Relaxed structures from a DFT study of a Ga vacancy near the interface of Al2O3 on Ga-terminated GaAs(001)

They can include metastable forms and reference structures, such as a clean host or a free molecule. Learned potentials proposed many of the starting structures, and made any amorphous part.

A periodic cell (Al56As48Ga55H2O95, net moment 1 μB), relaxed in HSE06:
256
Lattice="11.3358 0 0 0 11.3358 0 -0.0466 0.1965 31.2178" pbc="T T T"
Ga 8.67 8.693 0.134
Ga 8.166 2.743 0.244
O 1.727 4.078 0.245
Ga 2.57 8.827 0.22
Ga 5.807 5.485 0.305
Ga 0.131 11.25 0.308
Ga 5.266 0.465 0.489
Ga 2.85 2.896 0.986
As 9.807 4.294 1.382
As 1.25 7.154 1.468
As 7.061 7.261 1.475
As 9.884 10.05 1.734
As 4.09 10.052 1.713
As 1.32 1.328 1.927
As 6.959 1.468 1.873
As 4.366 4.441 1.947
Ga 8.444 5.736 2.917
Ga 11.199 2.961 2.997
Ga 2.679 5.837 3.029
Ga 5.596 8.591 3
Ga 11.277 8.524 3.054
Ga 8.432 0.035 3.192
Ga 5.683 2.962 3.335
Ga 2.763 11.336 3.311
As 9.82 1.553 4.515
As 1.31 4.345 4.453
As 9.826 7.118 4.455
As 4.142 7.215 4.466
As 6.977 9.95 4.534
As 4.182 1.503 4.623
As 7.113 4.43 4.581
As 1.291 9.912 4.6
Ga 11.217 0.085 5.932
Ga 11.243 5.737 5.913
Ga 5.559 5.791 5.911
Ga 8.415 8.526 5.922
Ga 5.596 0.062 5.993
Ga 2.706 2.937 5.95
Ga 8.442 2.936 5.988
Ga 2.757 8.556 5.986
As 4.151 4.357 7.348
As 1.302 1.488 7.367
As 7.002 1.51 7.385
As 9.852 4.337 7.39
As 1.317 7.141 7.374
As 6.972 7.167 7.378
As 4.157 9.989 7.394
As 9.799 9.989 7.353
Ga 2.718 0.06 8.793
Ga 8.387 0.064 8.801
Ga 5.548 2.919 8.784
Ga 11.223 2.89 8.803
Ga 2.738 5.745 8.8
Ga 8.393 5.734 8.783
Ga 5.571 8.588 8.819
Ga 11.244 8.592 8.779
As 4.135 1.476 10.198
As 9.81 1.458 10.229
As 1.316 4.306 10.188
As 6.974 4.324 10.218
As 4.128 7.193 10.233
As 9.803 7.176 10.181
As 1.313 9.991 10.25
As 6.953 10.022 10.251
Ga 8.351 2.847 11.633
Ga 2.686 2.853 11.599
Ga 5.562 5.779 11.618
Ga 11.24 5.752 11.565
Ga 8.406 8.597 11.616
Ga 2.728 8.59 11.718
Ga 5.495 11.408 11.696
Ga 11.227 11.404 11.686
As 4.107 4.297 12.924
As 9.827 4.3 12.938
As 6.95 7.248 13.031
As 1.29 1.503 13.118
As 6.932 1.467 13.121
As 1.28 7.116 13.064
As 9.834 9.947 13.091
As 4.05 10.072 13.213
Ga 8.416 5.735 14.26
Ga 5.418 2.934 14.429
Ga 2.701 5.61 14.392
Ga 11.23 2.993 14.48
Ga 8.388 11.316 14.51
Ga 11.245 8.529 14.55
Ga 5.576 8.677 14.551
Ga 2.613 0.185 14.741
As 6.912 4.443 15.61
As 4.148 7.046 15.688
As 9.755 1.543 15.786
As 9.776 6.999 15.818
As 4.059 1.681 16.045
As 1.345 4.292 15.974
As 7.062 9.983 16.096
As 1.327 9.802 16.156
Ga 8.104 2.861 16.929
Ga 5.707 5.907 17.133
Ga 5.701 0.364 17.253
Ga 0.108 5.944 17.285
Ga 2.829 8.15 17.351
Ga 8.323 8.145 17.366
O 0.087 10.041 17.439
Ga 2.348 2.711 17.665
O 6.866 1.766 17.925
O 6.678 7.363 17.927
O 1.098 7.451 17.924
H 4.998 5.005 18.193
O 1.392 1.321 18.262
O 8.552 3.713 18.47
O 9.638 8.183 18.747
O 4.118 8.368 18.667
Al 0.17 8.778 18.715
O 4.63 11.11 18.657
O 11.15 5.051 18.882
O 2.793 3.858 19.112
O 1.865 9.951 19.404
Al 7.423 2.423 19.541
Al 1.148 0.225 19.553
Al 6.012 7.754 19.604
Al 9.89 3.878 19.677
Al 3.57 9.6 19.826
Al 1.247 4.739 20.024
Al 5.162 0.519 20.102
Al 4.369 3.735 20.142
O 6.266 3.779 20.117
O 6.863 0.684 20.314
O 9.048 2.294 20.277
O 0.263 3.153 20.33
O 1.976 6.448 20.348
O 7.596 7.001 20.276
O 5.264 6.317 20.397
Al 9.137 7.768 20.471
O -0.023 8.496 20.527
O 6.132 9.319 20.519
O 10.845 11.275 20.46
O 4.34 2.014 20.661
Al 7.073 5.363 20.775
O 8.964 4.899 20.865
Al 3.618 6.587 21.049
O 1.794 0.927 21.105
O 8.842 9.41 21.073
O 3.736 8.396 21.204
Al 7.406 10.49 21.231
O 4.128 10.866 21.185
Al 9.762 1.125 21.258
O 3.498 4.67 21.349
Al 0.643 7.024 21.421
Al 10.524 9.83 21.481
O 0.287 5.254 21.605
Al 0.904 2.321 21.702
Al 3.366 1.1 21.852
O 9.954 7.136 22.051
O 8.599 0.277 22.188
Al 5.018 9.278 22.197
Al 9.951 5.264 22.353
O 6.795 5.268 22.54
O 10.778 1.805 22.567
O 2.208 2.825 22.802
O 6.493 10.354 22.843
O 3.598 6.519 22.964
O 1.09 7.671 23.013
O 6.042 7.902 23.046
Al 3.127 4.512 23.071
O 10.891 9.837 23.191
O 6.714 2.134 23.269
O 9.046 3.851 23.299
Al 5.449 6.206 23.374
O 4.047 0.857 23.459
Al 7.251 3.833 23.497
O 3.755 9.412 23.609
Al 7.702 0.366 23.733
O 4.739 4.364 23.72
Al 10.68 7.575 23.798
Al 2.7 7.914 23.762
Al 9.868 2.45 23.958
O 10.663 5.797 23.994
Al 7.142 8.899 24.07
O 1.565 0.744 24.262
Al 5.386 1.648 24.29
Al 0.432 10.733 24.43
O 8.305 10.189 24.51
Al 3.13 10.904 24.47
Al 1.599 2.614 24.607
O 2.097 4.462 24.558
O 8.823 7.811 24.674
O 8.805 1.396 24.827
O 11.201 3.085 24.904
O 1.795 9.754 25.022
O 5.371 6.308 25.126
O 6.475 0.503 25.207
O 6.904 4.241 25.166
Al 10.908 4.795 25.37
Al 5.104 4.472 25.496
O 2.356 7.215 25.456
O 11.065 8.207 25.504
Al 9.527 9.392 25.47
O 4.759 2.652 25.569
O 6.17 8.982 25.639
O 10.648 10.795 25.787
O 4.035 11.415 25.943
Al 2.285 5.491 26
Al 1.37 8.505 26.194
O 9.447 5.145 26.321
Al 7.83 1.165 26.402
O 2.069 2.325 26.375
Al 5.916 7.364 26.376
Al 5.689 10.547 26.376
Al 9.011 7.119 26.48
Al 3.741 1.744 26.614
Al 7.679 4.589 26.72
O 3.778 4.897 26.66
O 0.662 5.235 26.709
O 7.402 6.533 26.855
O 7.956 2.788 27.033
O 8.931 8.934 27.073
Al 10.567 11.093 27.519
O 6.709 0.179 27.613
O 4.647 7.263 27.598
O 6.064 4.553 27.748
O 2.109 9.036 27.735
O 9.108 0.691 27.784
Al 0.892 2.309 27.761
O 4.86 9.857 27.849
O 0.721 0.567 28.003
O 10.705 3.175 27.972
O 10.013 6.94 27.962
Al 10.454 5.192 28.056
O 4.371 1.691 28.235
Al 4.517 5.566 28.259
Al 9.048 2.66 28.412
Al 3.762 8.566 28.381
O 11.036 9.717 28.495
O 8.637 4.53 28.702
Al 9.694 8.559 28.74
Al 4.856 11.331 28.77
Al 1.443 10.365 28.901
O 1.878 2.84 29.118
O 3.062 5.38 29.14
Al 7.719 11.466 29.202
Al 6.962 4.864 29.25
O 3.041 11.295 29.28
Al 3.146 1.717 29.535
O 0.119 5.347 29.567
O 5.702 6.029 29.715
O 8.442 9.849 29.696
Al 1.732 4.576 29.791
O 8.32 1.856 29.864
O 3.512 8.493 30.056
O 6.03 11.46 30.087
H 10.771 0.966 30.399
O 9.791 7.724 30.444
O 1.185 10.158 30.69
O 6.917 4.221 30.884
O 3.928 1.956 31.069
Ga 10.863 6.256 31.117

A periodic cell (Al112As96Ga111H4O190, charge +1), relaxed in HSE06:
513
Lattice="11.3358 11.3358 0 -11.3358 11.3358 0 -0.0466 0.1965 31.2178" pbc="T T T"
Ga -2.682 8.691 0.144
Ga 8.658 8.684 0.13
O 1.74 4.096 0.23
Ga -8.784 8.823 0.212
Ga 2.562 8.822 0.229
Ga -3.176 14.084 0.247
Ga 8.155 14.073 0.24
O 1.734 15.428 0.222
Ga 0.119 11.248 0.315
Ga -11.218 11.251 0.301
Ga -5.54 16.827 0.31
Ga 5.791 16.823 0.306
Ga -6.08 11.803 0.482
Ga 5.252 11.801 0.481
Ga 2.849 2.902 0.971
Ga 2.845 14.238 0.967
As -1.544 4.291 1.383
As -1.535 15.63 1.383
As 1.236 7.155 1.474
As -4.291 7.26 1.474
As 7.049 7.263 1.477
As 1.236 18.49 1.461
As -1.464 10.047 1.737
As 9.872 10.047 1.724
As -7.258 10.053 1.694
As 4.076 10.06 1.714
As 1.318 1.334 1.908
As 1.318 12.673 1.915
As -4.387 12.804 1.867
As 6.945 12.803 1.868
As 4.352 15.777 1.947
As 4.358 4.439 1.952
Ga -2.906 5.736 2.918
Ga -2.9 17.071 2.917
Ga -0.144 2.96 2.989
Ga 2.669 5.839 3.029
Ga -5.755 8.597 2.993
Ga 5.582 8.598 3.001
Ga -0.143 14.298 2.997
Ga 2.666 17.178 3.025
Ga -0.067 19.862 3.047
Ga -0.07 8.529 3.062
Ga -2.914 11.372 3.189
Ga 8.422 11.371 3.183
Ga -8.576 11.342 3.292
Ga 2.753 11.35 3.31
Ga -5.659 14.294 3.332
Ga 5.672 14.3 3.33
As 1.296 4.346 4.448
As -1.516 18.456 4.447
As -1.525 1.556 4.505
As -1.525 7.12 4.453
As 4.129 7.221 4.468
As -4.371 9.952 4.527
As 6.968 9.956 4.531
As -1.524 12.889 4.512
As 1.299 15.689 4.45
As 4.128 18.561 4.46
As -4.238 4.435 4.576
As 1.279 9.927 4.6
As -7.162 12.838 4.616
As 4.17 12.852 4.625
As -4.228 15.76 4.577
As 1.292 21.254 4.58
Ga 2.697 2.938 5.937
Ga -0.108 5.739 5.908
Ga 5.553 5.787 5.902
Ga -2.941 8.529 5.922
Ga 8.406 8.527 5.912
Ga -0.128 11.435 5.944
Ga 11.221 11.426 5.91
Ga -0.101 17.081 5.912
Ga 5.546 17.138 5.907
Ga -2.902 2.944 5.977
Ga 2.738 8.567 5.984
Ga -5.749 11.397 5.987
Ga 5.588 11.408 5.986
Ga -2.897 14.27 5.988
Ga 2.696 14.291 5.953
Ga 2.747 19.904 5.981
As 4.146 4.347 7.336
As -1.547 9.986 7.349
As 9.808 9.993 7.323
As 4.137 15.717 7.35
As 1.295 1.492 7.359
As -1.501 4.347 7.388
As 1.298 7.144 7.367
As -4.387 7.176 7.386
As 6.968 7.161 7.367
As -7.19 9.997 7.395
As 4.137 10.007 7.382
As -4.338 12.84 7.38
As 1.289 12.855 7.379
As 6.994 12.863 7.373
As -1.489 15.677 7.387
As 1.308 18.49 7.368
Ga -0.12 2.9 8.787
Ga -2.961 5.744 8.787
Ga 2.729 5.742 8.773
Ga -5.795 8.592 8.834
Ga -0.119 8.582 8.786
Ga 5.546 8.583 8.778
Ga -8.623 11.41 8.792
Ga -2.949 11.397 8.797
Ga 2.711 11.425 8.79
Ga 8.407 11.412 8.751
Ga -5.79 14.248 8.775
Ga -0.109 14.273 8.831
Ga 5.543 14.28 8.773
Ga -2.95 17.061 8.781
Ga 2.73 17.113 8.809
Ga -0.113 19.929 8.772
As 1.308 4.315 10.173
As -1.559 7.169 10.209
As 4.121 7.176 10.202
As -4.381 10.008 10.249
As 1.308 9.989 10.222
As 6.965 10.022 10.152
As -7.192 12.807 10.21
As -1.522 12.801 10.216
As 9.793 12.818 10.212
As 4.126 12.858 10.19
As -4.373 15.649 10.216
As 1.302 15.726 10.23
As 6.951 15.684 10.229
As -1.544 18.507 10.183
As 1.301 21.33 10.236
As 4.094 18.554 10.277
Ga 2.709 2.896 11.577
Ga -0.102 5.741 11.575
Ga 5.537 5.761 11.607
Ga 8.324 8.564 11.554
Ga 5.559 11.423 11.577
Ga 11.2 11.399 11.638
Ga -2.981 14.178 11.619
Ga 8.342 14.21 11.629
Ga 2.7 14.274 11.601
Ga 5.548 17.138 11.649
Ga -2.969 8.581 11.658
Ga 2.716 8.572 11.672
Ga -5.813 11.397 11.694
Ga -0.093 11.411 11.654
Ga -0.092 17.185 11.659
Ga 2.655 19.939 11.765
As -1.495 15.63 12.925
As -1.502 4.285 12.967
As 4.092 4.321 12.969
As 6.902 7.231 13.031
As 4.193 10.022 13.03
As 9.72 9.963 12.978
As 4.068 15.734 12.998
As 1.285 1.514 13.06
As 1.284 7.106 13.057
As -4.437 7.252 13.118
As -1.496 9.955 13.064
As -4.38 12.772 13.122
As 6.885 12.83 13.078
As 1.334 12.851 13.052
As -7.243 10.017 13.225
As 1.193 18.616 13.26
Ga -2.955 17.042 14.207
Ga -2.9 5.752 14.28
Ga 8.304 11.316 14.404
Ga 2.839 11.485 14.442
Ga -5.884 14.257 14.399
Ga -0.117 14.282 14.425
Ga 5.419 14.315 14.42
Ga -0.104 2.951 14.486
Ga 2.714 5.673 14.466
Ga -0.056 8.576 14.508
Ga -2.937 11.284 14.509
Ga -8.496 11.69 14.54
Ga 2.729 17.114 14.519
Ga 5.465 8.588 14.58
Ga -5.885 8.573 14.733
Ga -0.375 20.083 14.702
As 7.003 15.701 15.629
As -4.417 15.756 15.598
As 9.927 12.586 15.735
As -1.511 7.028 15.84
As 1.556 9.948 15.795
As -1.505 12.803 15.809
As -1.648 18.3 15.844
As 3.941 7.179 15.905
As 1.322 15.606 15.923
As 1.332 4.272 15.989
As 7.01 9.944 16.038
As 4.081 12.978 15.999
As -4.266 9.921 16.119
As -7.22 13.036 16.089
As 3.899 18.531 16.088
As 0.338 22.13 16.244
Ga 8.295 14.097 16.896
Ga -3.148 14.215 16.891
Ga 0.199 11.52 16.985
Ga 5.548 5.803 17.065
Ga 5.615 17.116 17.097
Ga -5.515 11.709 17.241
Ga 5.795 11.731 17.222
Ga 0.161 5.972 17.337
Ga 0.079 17.221 17.251
Ga -3.257 19.353 17.3
Ga -3.127 7.99 17.373
Ga 2.355 14.045 17.594
Ga 2.35 2.733 17.708
Ga 2.631 8.587 17.712
O 0.817 18.955 17.846
O 0.895 7.681 17.917
O -4.363 13.111 17.91
O 7.023 13.071 17.892
O -4.65 7.105 18.003
O 6.594 7.138 17.964
O 0.03 21.653 17.992
H 5.028 16.036 18.129
H -6.34 16.054 18.068
O 1.262 12.579 18.196
O -9.827 12.597 18.301
O -2.556 3.632 18.416
O -0.175 10.409 18.447
O -2.63 15.014 18.449
Ga 2.533 19.383 18.545
O 4.304 8.418 18.648
Al -0.342 20.041 18.639
O -6.513 11.189 18.723
O 4.791 11.252 18.701
O -6.963 8.276 18.79
Al -0.234 8.704 18.823
O -2.001 19.415 18.791
O -0.066 5.091 18.941
O -1.905 8.006 18.878
O -0.06 16.356 18.88
O 2.826 3.978 19.026
O 2.793 15.223 19.005
O 2.321 9.993 19.224
O -8.979 9.851 19.302
Al -10.096 11.322 19.445
Al -3.79 13.778 19.51
Al 7.572 13.764 19.499
Al -5.442 7.578 19.614
Al 5.789 7.628 19.556
Al 1.119 11.293 19.558
Al -1.273 3.868 19.678
Al -1.315 15.197 19.67
Al -7.182 9.758 19.826
Al 4.028 9.773 19.796
Al 1.402 4.778 20.139
Al -6.11 12.151 20.114
Al 5.22 12.153 20.11
O -4.931 15.13 20.09
O 6.443 15.112 20.073
Al -6.95 15.423 20.084
Al 4.414 15.416 20.055
Al 1.387 16.013 20.073
O 2.052 18.16 20.106
O 4.924 6.071 20.229
O -2.191 2.33 20.33
O 1.901 6.624 20.301
O -4.401 12.104 20.332
O 6.93 12.108 20.321
O -2.2 13.656 20.322
O 4.986 17.345 20.299
O 0.366 3.18 20.368
O -5.23 9.31 20.444
O 6.081 9.32 20.433
O 0.324 14.516 20.412
O -3.99 18.254 20.388
O -0.039 19.957 20.416
O -3.948 6.904 20.455
O 10.883 11.249 20.526
Al -2.467 19.053 20.54
Al -2.412 7.698 20.606
O -0.019 8.605 20.599
O -6.992 13.581 20.674
O 4.362 13.61 20.685
O -2.253 4.919 20.849
Al -4.059 5.181 20.83
O -0.42 11.302 20.785
O -2.257 16.283 20.832
Al -4.089 16.548 20.809
O 1.879 12.227 20.994
Al 3.479 6.704 21.068
O -2.578 9.379 21.12
O 8.749 9.391 21.052
O -9.47 12.15 21.05
Al 3.55 18.02 21.113
O -7.437 8.44 21.238
O 3.864 8.457 21.164
Al -3.982 10.514 21.217
Al 7.343 10.516 21.185
O -7.007 11.032 21.198
O 4.294 11.048 21.18
O 3.034 16.082 21.247
O 3.109 4.683 21.303
Al 9.792 12.436 21.275
Al 0.652 18.527 21.282
Al 0.594 7.088 21.423
Al -1.589 12.474 21.362
O 0.383 16.781 21.48
Al -0.913 21.159 21.484
Al -0.916 9.819 21.602
Al 0.945 2.189 21.65
O 0.336 5.31 21.656
Al 0.906 13.51 21.688
Al -7.929 12.52 21.831
Al 3.406 12.548 21.822
O -1.415 18.534 21.997
O -1.419 7.141 22.064
Al 5.053 9.278 22.25
O -2.752 11.583 22.231
O 8.623 11.569 22.182
Al -6.258 9.269 22.308
Al -1.272 16.664 22.315
Al -1.31 5.261 22.387
O -4.524 5.189 22.545
O -4.554 16.559 22.523
O -0.517 1.756 22.58
O -0.557 13.172 22.635
O 2.202 2.733 22.806
O 6.501 10.345 22.824
O 2.192 14.091 22.792
O 3.578 6.58 22.931
O -4.823 10.323 22.857
O 3.582 17.889 22.948
O 1.122 19.079 22.904
Al 3.014 4.475 23.045
O 1.076 7.697 23.026
O 6.067 7.884 23.034
Al 3.009 15.836 23.024
O -5.243 7.862 23.06
O -0.518 21.06 23.209
O -2.26 3.826 23.286
Al -5.886 6.172 23.348
Al 5.413 6.196 23.338
O -0.56 9.705 23.329
O 6.711 13.432 23.259
O -4.621 13.471 23.269
O -2.265 15.228 23.289
O -7.308 12.206 23.465
O 4.01 12.206 23.454
Al 7.288 15.107 23.513
Al -4.059 15.158 23.507
O -7.542 9.422 23.639
O 3.754 9.419 23.6
O -6.677 15.728 23.636
O 4.656 15.714 23.604
Al 7.701 11.675 23.721
Al -0.629 18.992 23.742
Al -0.657 7.616 23.834
Al 2.673 7.936 23.802
Al -3.643 11.685 23.769
Al 2.682 19.299 23.779
Al -1.447 2.414 23.95
O -0.608 17.186 23.937
O -0.683 5.821 24.025
Al -1.48 13.819 23.999
Al -4.147 8.854 24.116
Al 7.171 8.852 24.09
O -9.802 12.025 24.28
O 1.515 12.033 24.258
Al 5.374 12.941 24.277
Al -5.959 12.98 24.278
Al 3.108 10.907 24.446
Al 0.411 22.008 24.414
O 2.045 4.434 24.549
O 8.295 10.178 24.521
Al 0.406 10.677 24.474
Al -8.217 10.915 24.46
O 2.045 15.783 24.532
Al 1.572 2.566 24.605
O -3.055 10.196 24.585
Al 1.562 13.916 24.602
O -2.535 7.814 24.689
O -2.543 19.137 24.662
O -2.545 12.743 24.838
O 8.797 12.718 24.81
O -0.15 3.066 24.918
O -9.543 9.679 24.948
O -0.15 14.445 24.935
O 1.793 9.7 25.008
O -5.995 6.274 25.092
O 5.337 6.299 25.089
O 6.852 15.542 25.147
O -4.886 11.839 25.206
O 6.464 11.817 25.199
O -4.479 15.569 25.152
Al -0.437 16.173 25.339
Al -0.453 4.78 25.382
Al -6.287 15.806 25.426
Al 5.042 15.785 25.408
O 2.33 18.528 25.431
O 2.337 7.189 25.47
Al -1.815 9.385 25.511
O -6.617 13.995 25.528
O 4.713 13.982 25.509
O -0.281 19.532 25.483
Al -1.823 20.709 25.477
O -0.289 8.182 25.566
O -5.187 8.956 25.636
O 6.152 8.962 25.626
O -0.694 10.782 25.832
O -0.689 22.103 25.78
O -7.321 11.404 25.943
O 4.021 11.406 25.921
Al 2.254 5.462 26.004
Al 2.263 16.809 25.987
Al 1.357 8.476 26.226
Al 1.352 19.816 26.189
O -1.924 5.126 26.319
O -1.916 16.491 26.271
O 2.053 2.307 26.368
Al -5.454 7.333 26.351
Al 5.881 7.344 26.354
Al -5.664 10.528 26.373
Al 5.673 10.527 26.369
Al -3.523 12.489 26.414
Al 7.821 12.478 26.395
O 2.046 13.639 26.359
Al -2.352 7.097 26.501
Al -2.358 18.433 26.472
O 3.765 4.88 26.629
Al -7.605 13.077 26.602
Al 3.725 13.072 26.591
O 3.763 16.204 26.617
Al -3.704 4.565 26.711
O 0.637 5.213 26.718
Al -3.698 15.916 26.715
O 0.64 16.588 26.693
O -3.97 6.504 26.827
O -3.97 17.851 26.832
O -3.4 14.119 27.024
O 7.937 14.106 27.016
O -2.432 8.907 27.097
O -2.427 20.248 27.066
Al 10.558 11.082 27.514
O -6.717 7.24 27.572
O 4.626 7.248 27.584
Al -0.784 11.09 27.56
O -4.637 11.498 27.606
O 6.697 11.496 27.603
O 2.098 9.028 27.748
O 2.099 20.37 27.708
Al 0.875 2.299 27.758
O -6.49 9.841 27.845
O 4.84 9.845 27.838
O -2.245 12.028 27.794
O 9.096 12.013 27.766
Al 0.872 13.638 27.756
O -5.289 15.876 27.761
O 6.047 15.864 27.76
O -1.349 18.261 27.948
O -0.653 3.158 27.971
O -1.362 6.912 27.984
O -10.628 11.892 27.997
O 0.709 11.898 28.021
O -0.65 14.51 27.963
Al -0.902 16.519 28.046
Al -0.919 5.167 28.074
Al 4.501 5.548 28.244
O -6.974 13.019 28.221
O 4.356 13.016 28.21
Al 4.504 16.876 28.237
Al -2.312 2.645 28.404
Al -7.59 8.546 28.368
Al 3.753 8.549 28.388
Al -2.31 13.998 28.408
O -0.314 9.703 28.514
O -0.311 21.034 28.478
O -2.721 4.506 28.706
O -2.719 15.869 28.676
Al -1.659 19.881 28.736
Al -1.659 8.543 28.759
Al -6.499 11.318 28.764
Al 4.837 11.319 28.762
Al -9.904 10.357 28.895
Al 1.435 10.357 28.916
O 1.865 2.835 29.109
O 3.018 5.389 29.083
O 1.868 14.175 29.101
O 3.021 16.72 29.074
Al -3.636 11.461 29.21
Al 7.698 11.452 29.201
Al -4.395 4.849 29.258
O -8.308 11.292 29.271
O 3.032 11.293 29.277
Al -4.391 16.203 29.254
Al -8.199 13.051 29.524
Al 3.137 13.052 29.52
O 0.092 5.332 29.573
O 0.097 16.676 29.555
O -5.665 6.012 29.71
O 5.668 6.018 29.716
O -2.908 9.848 29.706
O 8.429 9.838 29.687
Al 1.714 4.576 29.775
Al 1.715 15.914 29.768
O -3.036 13.198 29.861
O 8.298 13.176 29.854
O -7.857 8.483 30.038
O 3.507 8.491 30.063
O -5.322 11.456 30.077
O 6.012 11.45 30.077
H -0.576 0.964 30.388
H -0.578 12.292 30.399
O -1.561 19.049 30.435
O -1.56 7.718 30.457
O 1.179 10.156 30.7
O 1.168 21.489 30.679
O -4.413 15.574 30.89
O 6.904 15.555 30.893
O 3.923 13.3 31.05
Ga -0.486 6.248 31.126
O -7.412 13.298 31.054
Ga -0.485 17.585 31.113
